Computed values

Crystal  Symmetry  System  Method  Remark  Result
BeHgZn2Te4  #6  +1.5% biaxial strain in the (001) plane  PBEsol  -  E_strain 3.353 meV/atom; average in-plane normal stress (+ tensile, − compressive) 1.313 GPa
La3LuO6  #8  -  PBEsol  -  formation energy from the elements -3.51 eV atom⁻¹
ordered Cs0.75Rb0.25F  #65  -  PBE  without LO-TO splitting  maximum zone-center phonon frequency (no LO-TO splitting) 225 cm^-1
MnRhNiGe  #216  -  PBEsol  -  atomic volume 12.7 Å³ per atom